Task: estimate the HSE result for NaCl-type BaSe.
Answer: calculated smallest valence-to-conduction band separation at the same k-point 3.04 eV
As measured, it has a smallest direct gap of 3.66 eV (NaCl type, single crystal, 2 K, direct gap at X point).

Task: estimate the HSE result for NH4CdCl3-type RbPbI3.
Answer: calculated smallest valence-to-conduction band separation at the same k-point 3.19 eV

Q: What does HSE give for orthorhombic AlTeI (Pmmn)?
A: The calculated smallest valence-to-conduction band separation at the same k-point is 1.24 eV.

Q: What does HSE06+D3 give for monoclinic HgSeSO7 (P21/c)?
A: The calculated smallest valence-to-conduction band separation at the same k-point is 4.09 eV, the crystal density is 4.95 g/cm³ and the energy relative to competing phases is 83 meV per atom.